Computed values

the reaction SiBrN(CH3)2* → SiN(CH3)2* + Br* on Si/Ti-terminated C54-TiSi2(131) (axes a < b < c)
functional: rev-vdW-DF2
remark: this method missed its lab check; a pose with a barely broken bond is lower; an earlier saddle may be higher
reaction barrier measured from the adsorbed reactant: 0.28 eV

clean bixbyite In2O3(111) surface, O atom (bonded to H and C) of intact adsorbed HCOOH, coverage 0.56 × 10¹⁴ cm⁻²
functional: r²SCAN ΔSCF on r²SCAN+rVV10 geometries
remark: at best metastable, as a reacted form is lower; a bond of the surface opens
BE(O 1s) relative to E_vac of the surface prior to adsorption (single-line experimental calibration): 537.19 eV
XPS chemical shift of O 1s from the substrate component: 2.25 eV
initial-state contribution to the substrate-referenced oxygen 1s binding-energy shift: 0.08 eV
final-state term of ΔE_B(O 1s) relative to the substrate peak: 2.17 eV

decomposition of MoO2Br* into MoO2* and Br* over the Mo/Si-terminated (110) facet of MoSi2 in its tetragonal phase
functional: RPBE//rev-vdW-DF2
remark: this method puts whole depositions too far uphill
energy of reaction with all species adsorbed separately: 0.04 eV

HZO in P2_1, point defect Pt_i, ordered alloy, chemical potentials referenced to the elemental phases
functional: hybrid DFT (HSE06)
remark: a lower state may be missing; a hybrid suits this metal reservoir poorly; not checked against measurements
defect formation energy with E_F halfway between the VBM and CBM: 5.98 eV
most stable charge state with the Fermi level at midgap: 2 e
E_f(q = +4, E_F = E_VBM): -3.15 eV
E_f(q = +2, E_F = E_VBM): 0.24 eV
E_f(q = 0, E_F = E_VBM): 6.46 eV